First-principles data

At the optB88-vdW on rev-vdW-DF2 geometries level, an ordered monolayer of the alcohol C8H18O (R-OH → RO* + H*, R = octyl, H* on a surface anion) on uncoated beta-Ga2O3(010) (molecules packed at 4.37 per nm², 3 to a cell) (remark: this kind of calculation missed its lab check; such changes were mostly too negative) shows a change in work function on coating (the step in the vacuum level, with no band bending) of -1.74 eV.

According to rev-vdW-DF2, an ordered monolayer of the phosphonic acid C11H26NO3P (R-PO(OH)2 → RPO3H* + ½ H2, R = 11-aminoundecyl) on bare Mo(110) (4.09 molecules per nm², 2 per cell) (remark: this kind of calculation missed its lab check; such changes were mostly too negative) has a change in work function on coating of -2.91 eV.

At the BEEF-vdW on rev-vdW-DF2 geometries level, an ordered monolayer of the carboxylic acid C12H25NO2 (R-COOH → RCOO* + ½ H2, R = 11-aminoundecyl) on bare Au(111) (4.58 molecules per nm², 1 per cell) (remark: this kind of calculation missed its lab check; such changes were mostly too negative; without the herringbone reconstruction) shows a change in work function on coating of -0.59 eV.

According to r²SCAN+rVV10 on rev-vdW-DF2 geometries, an ordered monolayer of the alkyne C14H26 (R-C≡CH → RCC* + ½ H2, R = dodecyl) on bare Ni(111) (5.5 molecules per nm², 2 per cell) (remark: this kind of calculation missed its lab check; such changes were mostly too negative) has a change in work function on coating of -1.26 eV.

At the BEEF-vdW on rev-vdW-DF2 geometries level, an ordered monolayer of the phosphonic acid C11H25O4P (R-PO(OH)2 → RPO3H* + ½ H2, R = 11-hydroxyundecyl) on bare Ta(110) (4.35 molecules per nm², 1 per cell) (remark: this kind of calculation missed its lab check; such changes were mostly too negative) shows a change in work function on coating of -2.41 eV.

At the BEEF-vdW on rev-vdW-DF2 geometries level, an ordered monolayer of the alcohol C4H10O (R-OH → RO* + ½ H2, R = butyl) on bare Ir(111) (3.93 molecules per nm², 1 per cell) (remark: this kind of calculation missed its lab check; such changes were mostly too negative) shows a change in work function on coating of -0.92 eV.

According to BEEF-vdW on rev-vdW-DF2 geometries, an ordered monolayer of the phosphonic acid C6H7O3P (R-PO(OH)2 → RPO3H* + H*, R = phenyl, H* on a surface anion) on wurtzite ZnO, clean (10-10) surface (molecules packed at 2.39 per nm², 2 to a cell) (remark: this kind of calculation missed its lab check; such changes were mostly too negative; protons moved, so the layer isn't quite the equation's product) has a change in work function on coating (the step in the vacuum level, with no band bending) of -0.05 eV.

At the optB88-vdW on rev-vdW-DF2 geometries level, an ordered monolayer of the thiol C4H10S (R-SH → RS* + ½ H2, R = butyl) on clean (100) facet of ZrN (molecules packed at 3.82 per nm², 2 to a cell) (remark: this kind of calculation missed its lab check; such changes were mostly too negative; noisy by about 0.05 eV) shows a change in work function on coating of 0.84 eV.

At the BEEF-vdW on rev-vdW-DF2 geometries level, an ordered monolayer of the alkene C10H20 (Ge-H* + R-CH=CH2 → Ge-CH2CH2R*, R = octyl) on H-capped Ge(111) (every first-layer Ge bearing a single H) (molecules packed at 4.81 per nm², 2 to a cell) (remark: this kind of calculation missed its lab check; such changes were mostly too negative) shows a change in work function on coating (the step in the vacuum level, with no band bending) of -0.89 eV.

According to r²SCAN+rVV10 on rev-vdW-DF2 geometries, an ordered monolayer of the carboxylic acid C7HF5O2 (R-COOH → RCOO* + H*, R = pentafluorophenyl, H* on a surface anion) on pristine (-111) facet of monoclinic-phase ZrO2 (molecules packed at 3.38 per nm², 3 to a cell) (remark: this kind of calculation missed its lab check; such changes were mostly too negative) has a change in work function on coating (the step in the vacuum level, with no band bending) of -0.14 eV.

At the rev-vdW-DF2 level, an ordered monolayer of the carboxylic acid C19H38O2 (R-COOH → RCOO* + ½ H2, R = octadecyl) on pristine Cu(110) (molecules packed at 4.46 per nm², 2 to a cell) (remark: this kind of calculation missed its lab check; such changes were mostly too negative; a thicker slab binds a little more weakly) shows a change in work function on coating of -0.35 eV.

At the BEEF-vdW on rev-vdW-DF2 geometries level, an ordered monolayer of the phosphonic acid C6H7O3P (R-PO(OH)2 → RPO3H* + ½ H2, R = phenyl) on bare Al(111) (4.84 molecules per nm², 2 per cell) (remark: this kind of calculation missed its lab check; such changes were mostly too negative; a thicker slab binds a little more weakly) shows a change in work function on coating of -1.95 eV.

According to rev-vdW-DF2, an ordered monolayer of the alkene C8H3F5 (Si-H* + R-CH=CH2 → Si-CH2CH2R*, R = pentafluorophenyl) on H-capped Si(111) (every first-layer Si bearing a single H) (molecules packed at 3.91 per nm², 2 to a cell) (remark: this kind of calculation missed its lab check; such changes were mostly too negative) has a change in work function on coating (the step in the vacuum level, with no band bending) of 1.01 eV.

According to r²SCAN+rVV10 on rev-vdW-DF2 geometries, an ordered monolayer of the amine C6H7N (R-NH2 → RNH2*, R = phenyl) on pristine Re(0001) (molecules packed at 3.81 per nm², 2 to a cell) (remark: this kind of calculation missed its lab check; such changes were mostly too negative; not every molecule is bonded to the surface; a ring has leant over, and binds through its carbons) has a change in work function on coating of -2.19 eV.

At the optB88-vdW on rev-vdW-DF2 geometries level, an ordered monolayer of the phosphonic acid C10H6F17O3P (R-PO(OH)2 → RPO3H* + H*, R = 1H,1H,2H,2H-perfluorodecyl, H* on a surface anion) on bare rutile GeO2(110) (2.8 molecules per nm², 1 per cell) (remark: this kind of calculation missed its lab check; sensitive to the slab's thickness; such changes were mostly too negative) shows a change in work function on coating (the step in the vacuum level, with no band bending) of -0.92 eV.

At the r²SCAN+rVV10 on rev-vdW-DF2 geometries level, an ordered monolayer of the phosphonic acid C7H9O3P (R-PO(OH)2 → RPO3H* + H*, R = benzyl, H* on a surface anion) on adsorbate-free rutile-type TiO2(110) (molecules packed at 2.61 per nm², 1 to a cell) (remark: this kind of calculation missed its lab check; sensitive to the slab's thickness; such changes were mostly too negative) shows a change in work function on coating (the step in the vacuum level, with no band bending) of -1.23 eV.

At the BEEF-vdW on rev-vdW-DF2 geometries level, an ordered monolayer of C6H6O (R-OH → RO* + ½ H2, R = phenyl) on pristine Ru(0001) (molecules packed at 4.54 per nm², 2 to a cell) (remark: this kind of calculation missed its lab check; such changes were mostly too negative) shows a change in work function on coating of -1.14 eV.

According to rev-vdW-DF2, an ordered monolayer of the alcohol C10H5F17O (R-OH → RO* + ½ H2, R = 1H,1H,2H,2H-perfluorodecyl) on pristine Co(0001) (molecules packed at 2.72 per nm², 1 to a cell) (remark: this kind of calculation missed its lab check; such changes were mostly too negative) has a change in work function on coating of -0.75 eV.

According to BEEF-vdW on rev-vdW-DF2 geometries, an ordered monolayer of the carboxylic acid C5H10O2 (R-COOH → RCOO* + H*, R = butyl, H* on a surface anion) on bare α-Al2O3(1-102) (4.11 molecules per nm², 1 per cell) (remark: this kind of calculation missed its lab check; such changes were mostly too negative) has a change in work function on coating (the step in the vacuum level, with no band bending) of -1.38 eV.

According to BEEF-vdW on rev-vdW-DF2 geometries, an ordered monolayer of the carboxylic acid C12H24O3 (R-COOH → RCOO* + ½ H2, R = 11-hydroxyundecyl) on pristine Ag(111) (molecules packed at 3.97 per nm², 2 to a cell) (remark: this kind of calculation missed its lab check; such changes were mostly too negative) has a change in work function on coating of -0.30 eV.

At the BEEF-vdW on rev-vdW-DF2 geometries level, an ordered monolayer of the phosphonic acid C6H2F5O3P (R-PO(OH)2 → RPO3H* + ½ H2, R = pentafluorophenyl) on pristine W(110) (molecules packed at 4.04 per nm², 2 to a cell) (remark: this kind of calculation missed its lab check; such changes were mostly too negative) shows a change in work function on coating of -0.98 eV.

At the optB88-vdW on rev-vdW-DF2 geometries level, an ordered monolayer of the phosphonic acid C10H6F17O3P (R-PO(OH)2 → RPO3H* + H*, R = 1H,1H,2H,2H-perfluorodecyl, H* on a surface anion) on bare tetragonal SrTiO3(001), SrO-ended (molecules packed at 1.65 per nm², 1 to a cell) (remark: this kind of calculation missed its lab check; such changes were mostly too negative; protons moved, so the layer isn't quite the equation's product) shows a change in work function on coating (the step in the vacuum level, with no band bending) of 2.18 eV.

According to BEEF-vdW on rev-vdW-DF2 geometries, an ordered monolayer of the phosphonic acid C6H6F9O3P (R-PO(OH)2 → RPO3H* + ½ H2, R = 1H,1H,2H,2H-perfluorohexyl) on clean (100) facet of TiN (molecules packed at 3.2 per nm², 2 to a cell) (remark: this kind of calculation missed its lab check; such changes were mostly too negative) has a change in work function on coating of 1.67 eV.

At the rev-vdW-DF2 level, an ordered monolayer of the phosphonic acid C6H6F9O3P (R-PO(OH)2 → RPO3H* + H*, R = 1H,1H,2H,2H-perfluorohexyl, H* on a surface anion) on bare AlN(10-10) (2.16 molecules per nm², 1 per cell) (remark: this kind of calculation missed its lab check; such changes were mostly too negative; protons moved, so the layer isn't quite the equation's product) shows a change in work function on coating (the step in the vacuum level, with no band bending) of 1.27 eV.